Simulation summary

TiCrN$_{2}$ [P4/mmm, tetragonal]
functional: PBEsol
lowest zone-center optical phonon frequency (negative if imaginary): 151.1 cm⁻¹

CuNi [P4/mmm, tetragonal]
functional: PBEsol
magnetic moment: 0.27 μB/atom

Y$_{4}$MgZnS$_{8}$ [F$\bar{4}$3m, cubic]
functional: rev-vdW-DF2
volume: 23.9 Å3/atom

CdZnO2 [P4/mmm], neutral Zn-on-Cd antisite, 32-atom cell
functional: PBEsol
average displacement of first-nearest-neighbor atoms away from the defect site: -0.110 Å
greatest distance moved by any host atom: 0.116 Å

ScInN$_{2}$(11$\bar{2}$0) [R$\bar{3}$m, rhombohedral], 14.8 Å film
functional: HSE06
ionisation energy: 4.62 eV

HfZr$_{3}$O$_{8}$ [Pmm2, orthorhombic], neutral O vacancy (site 2 of 6), 24-atom cell
functional: PBEsol
calculated max. energy gap near E$_{F}$: 2.612 eV
calculated gap between the highest occupied and lowest unoccupied levels: 0.971 eV

Cd3ZnSe4 [P-43m]
functional: PBE
density: 5.308 g/cc
average nearest-neighbour interatomic distance: 2.570 Å
cell length a: 6.080 Å
average distance from Se to its 4 nearest neighbors: 2.635 Å

HfZr$_{2}$N$_{3}$(010) [Immm, orthorhombic], 4.5 Å film
functional: r²SCAN
work function φ: 2.58 eV

Ru (ruthenium) [Fm$\bar{3}$m, cubic], (111) surface plane, 8.8 Å film
functional: r²SCAN
electronic density of states near the Fermi level (within about 0.2 eV): 1.629 states/eV per atom

LaYO3 [P-3m1], (11-20) surface, 7.5 Å film
functional: HSE06@PBE
ionisation energy: 5.19 eV

antifluorite magnesium stannide(111) [Fm$\bar{3}$m, cubic], 7.8 Å film
functional: PBE
remark: doubtful: it includes the strain energy of another functional's geometry
E$_{surf}$: 0.44 J m-2

fluorite-type lutetium dihydride(111), 11.6 Å film
functional: PBE+D3
work function φ: 3.05 eV